Crystal  Symmetry  System  Theory  Remark  Result
low-density non-crystalline InGaZnO4 (mass density 4.75 g/cm³)  -  O atom (bonded to 1 In and 2 Ga; 2.88 Å from the defect) at an O vacancy holding one H (charge -1; as H on metal; the missing O was bonded to 2 Ga and 1 Zn; nearest metals Zn at 1.7 Å, Ga at 1.7 Å, Ga at 2.9 Å, Ga at 3.5 Å and In at 3.8 Å)  HSE06 on r2SCAN geometries  such values missed their lab check; a learned potential made the glass; metals trap two of the electrons, and in HSE06 such forms are almost never as stable as charge +1  ¹⁷O NMR quadrupolar coupling parameter C_Q 5.94 MHz
amorphous In-Zn-O with In:Zn = 1:3  -  Zn atom (bonded to 4 O; 2.82 Å from the defect) at an O vacancy holding two H (charge +2; as one H on metal and a hydroxyl; the missing O was bonded to 2 In and 2 Zn; nearest metals Zn at 1.8 Å, Zn at 2.3 Å, In at 2.5 Å, In at 2.6 Å and Zn at 2.8 Å)  LAK on r2SCAN geometries  such values missed their lab check; a learned potential made the glass; the sign means little, as η is near 1  nuclear quadrupole coupling constant C_Q of ⁶⁷Zn 22.1 MHz
amorphous In-Zn-O with In:Zn = 5:1  -  In atom (bonded to 5 O; 2.99 Å from the defect) at interstitial H (charge +1; as a hydroxyl; nearest metals In at 2.6 Å, In at 2.7 Å, In at 2.9 Å, In at 3.0 Å and In at 3.2 Å)  HSE06 on r2SCAN geometries  such values missed their lab check, which had only other elements; a learned potential made the glass  nuclear quadrupole interaction constant C_Q(¹¹⁵In) 317 MHz
SiO2 (amorphous, 4.1 surface OH per nm²)  -  Zr atom (in C11H24N3Zr; bonded to 3 N and 5 C, and to O of the surface) of reacted ZrCp(NMe2)3 (turned into C11H24N3Zr (with H from the slab, on O)), coverage = 0.69/nm2  HSE06 ΔSCF on r2SCAN+rVV10 geometries  not checked against measurements; one small patch, and a learned potential made the glass; the surface is metastable, as it has a lower form; other products may be lower; less sure for a transition metal in a compound  core-level Zr 3d5/2 binding-energy shift (relative to Zr bonded to 3 N and 5 C in gaseous ZrCp(NMe2)3) 0.50 eV
Ir  Fm-3m  Ti-Ti pair (Ti on Ir's site), 108-site supercell  RPBE on rescaled r2SCAN geometries  the same calculation in r2SCAN missed its lab check on indium's pairs in Cu and Ag; the interaction reaches far, so further shells and periodic images may matter  binding energy (most stable structure identified, positive for attraction and negative for repulsion) -0.065 eV
NiAl  Pm-3m  free-standing 1.82 nm thick (110) film, 9 atomic layers, with 8.6 N atoms/nm² adsorbed in an ordered layer on the top face, 300 K, current along [1-10]  RPBE on rescaled r2SCAN geometries  not checked against measurements  ballistic Landauer conductance per width 13.1 G₀/nm; G_ballistic/A 0.547 ×10¹⁵ S/m²; ballistic conductance per area normalized to the bulk value 0.549; conductivity normalised by its bulk value at the same constant τ 0.353; ballistic conductance ratio G/G_clean (same crystallographic direction) 0.614
wurtzite GaN with B on 16.7% of the cation sites  -  (0001) film at +1% biaxial strain, one quasi-random Ga40B8N48 cell, lowest unconstrained path found for polarization reversal in 48 formula units  r2SCAN  not checked against measurements  polarization switching barrier 98.3 meV per formula unit
sapphire (alumina)  -  H(i)–V(Al) complex, charge 0, spin 1, about C1 symmetry, nucleus: O with 3 Al at 1.87 to 1.96 Å, 2.98 Å from the atom with the most spin  DD-PBE0 on HSE06 geometries  the ground state is unsure  isotropic ¹⁷O hyperfine constant A_iso -26.9 MHz; b(¹⁷O) in A∥ = a + 2b -62.5 MHz; e²qQ/h for ¹⁷O -13.8 MHz; spin density integrated over the atom's Voronoi cell 0.809 electrons
otherwise H-covered Si(001)-2×1, with one C atom just under the site  -  reaction Si2H6(g) → SiH3* + SiH3* (dissociative adsorption) at the two atoms of one dimer (bare Si and bare Si), 2.36 nm² cell  r2SCAN+rVV10  -  change in activation energy on including ZPE, with the adsorbed state as the initial state -0.07 eV; ΔZPE of the transition state relative to the separated reactants -0.03 eV; ZPE correction to the adsorption energy of the unreacted adsorbed state 0.04 eV; ΔE_ZPE of the product state, referenced to the separated reactants 0.06 eV
gaseous Mo(PF3)3  -  -  PBE0-D3(BJ)  -  central-atom-to-ligand Mo-P distance 2.197 Å; intrinsic atomic orbital (IAO) charge of the central Mo atom -0.35 e; q_Bader(Mo), central atom 0.55 e
Hf0.5Zr0.5O2 in the tetragonal P42/nmc phase with 9.38% aluminum and 9.38% phosphorus substitution on the cation sublattice  -  cell and ions relaxed to zero stress, single Hf13Zr13Al3P3O64 SQS cell  HSE06 on r2SCAN+rVV10 geometries  not checked against measurements; the tetragonal cell is distorted, and is tetragonal only on average  computed band gap (counting any defect levels) 5.43 eV
TiSi2  Cmcm  interstitial Si  RPBE + dilute-defect thermodynamics  not checked against measurements  low-T effective defect formation energy, E_f^eff, for the on-stoichiometry crystal 4.09 eV
gallium nitride  P63mc  wurtzite, [0001] tension under constant 2 GPa hydrostatic tensile stress, other stress components relaxed, stress and strain relative to the hydrostatic state  r2SCAN  -  tensile stress (true) at 1% extension 3.61 GPa; tensile stress (true) at 2.5% extension 8.89 GPa; tensile stress (true) at 5% extension 17.0 GPa; tensile stress (true) at 7.5% extension 24.0 GPa; tensile stress (true) at 10% extension 29.3 GPa; tensile stress (true) at 12.5% extension 32.0 GPa
rutile-type TiO2 with 1 In and 1 Ta substituted on the Ti sublattice per 8-formula-unit cell  -  most stable configuration found, cell and ions fully relaxed, P1 symmetry, ideal rutile axes (a ≤ b)  PBEsol  the same calculation in r2SCAN+rVV10 missed its lab check; functionals give different space groups; the cell is polar, so this may be a frozen ferroelectric's response; undoped rutile TiO2 comes out much too soft  soft-mode frequency along the a axis 51 cm⁻¹; wavenumber of the soft transverse optical phonon polarised along b 56 cm⁻¹; frequency of the soft mode polarized along c 86 cm⁻¹; soft-mode fraction of the ionic dielectric constant along a 0.23; soft-mode fraction of the ionic dielectric tensor component ε_ion,bb 0.31; fraction of the c-axis ionic permittivity due to the soft mode 0.44
Mo (110), bare  -  reaction HfCp(NMe2)3 → Hf(C5H5)(NMe2)2* + NMe2* (HfCp(NMe2)3 = (cyclopentadienyl)tris(dimethylamido)hafnium), 1.12 nm² surface unit cell  rev-vdW-DF2//r2SCAN+rVV10  not checked against measurements  E(adsorbed products) − E(separated reactants), with the surface annealed -3.31 eV
O_i in a TiN(001)/a-Al2O3/TiN(001) stack with 5.2 extra O atoms/nm²  -  N = 8.6×10¹³ cm⁻², 1.7 Å from the electrode's outermost plane at interface 1  HSE06  one site in one model; the defect moves or rebonds away from this site; includes another atom's leaving its site  number of electrons transferred from the defect to the electrode (Bader) -1.55; Q_Bader(O) -1.32 e
dissociative electron ionisation of an isolated Mo(O)HCl molecule giving neutral MoOCl, H⁺ and 2 outgoing electrons  -  -  CCSD(T)//ωB97X-D3(BJ)  not checked against measurements; some of this molecule's thresholds have a large triples correction  thermochemical threshold at 0 K 16.50 eV
Cu (111), bare  -  reaction CF3C2H4SH → C3H4F3S* + H* (by C-H scission), 0.88 nm² surface unit cell  optB88-vdW//r2SCAN+rVV10  r2SCAN+rVV10 missed its lab check on barriers  ΔE‡ (from the adsorbed state) 1.58 eV; E_TS relative to the separated reactants 0.75 eV
fluorinated bixbyite In2O3(111), F areal density 3.4 × 10¹⁴ cm⁻²  -  reaction In* + F* + Hhfac(g) → In(hfac)* + HF(g) at a top In atom (originally bonded to 3 O and 3 F), surface unit cell of 1.78 nm²  ωB97M-V//r2SCAN+rVV10  not checked against measurements; a state may be metastable  ligand uptake energy (negative = exothermic) -0.11 eV
zircon (ZrSiO4)  -  Al(Si), charge -1, atom: Si with 4 O at 1.62 to 1.63 Å, 3.6 Å from the defect  HSE06 ΔSCF on r2SCAN geometries  such values missed their lab check; the frozen core may make Si's shifts 10 to 20% too large  Si 2p XPS chemical shift relative to the defect-free host -0.25 eV
a-InGaZnO (In:Ga:Zn = 4:1:1)  -  O atom (bonded to 3 In and 1 Ga; to 3 In without the defect; 2.66 Å from the defect) at interstitial H (charge -1; as H on metal; nearest metals In at 1.8 Å, Zn at 2.1 Å, In at 2.6 Å, Zn at 2.8 Å and In at 3.0 Å)  r2SCAN  not checked against measurements; a learned potential made the glass; usually not the lowest form at this charge; without the cell's charged background, about 0.2 eV higher per unit of positive charge; with the core hole its sign may differ  O 1s binding energy shift in the initial-state approximation, relative to the O mean in the pristine film 0.17 eV; O 1s BE shift (initial state only, same atom, defective minus pristine) 0.02 eV
amorphous Si3N4 with surface densities of 4.3 NH2 and 4.3 NH per nm²  -  inhibitor layer of imidazole (bound by imidazole → C3H3N2* + H*, opening a bond of the surface), 1.16 nm² surface unit cell  r2SCAN+rVV10  this method missed its lab check on layers' densities and losses; one patch of a glass that a learned potential made; sensitive to the site; the slab has a lower form; this layer may not form  stepwise reaction energy per added molecule for a coverage increase from 0 to 0.9 molecules/nm² -1.41 eV
NbH2 adspecies on the Si termination of NbSi2(10-12)  -  -  rev-vdW-DF2  the surface itself rearranges  total net Bader charge summed over the adsorbate atoms -0.15 e; ΔWF on adsorption, 1.53 nm² per adsorbate -0.31 eV; upper end of the adsorbate's harmonic vibrational spectrum 1237 cm⁻¹
(110) silicon with a SiO2 overlayer  -  Si dangling bond (backed by three Si, a centre of the Pb family) with added H near the interface, 0.8 Å from interface 2 on the Si side  HSE06  one site in one model; a lower structure may be missing; this method missed its lab check  BE w.r.t. interstitial H at 7.7 Å into Si (BE > 0 if bound, E_F = E_VBM of Si) 1.80 eV; energy released on capture of an interstitial H atom from 7.7 Å inside the Si with the Fermi level midway between the VBM and CBM of Si 2.53 eV; BE vs. interstitial H at depth 7.7 Å in Si (E_F at Si CB edge, positive = bound) 2.41 eV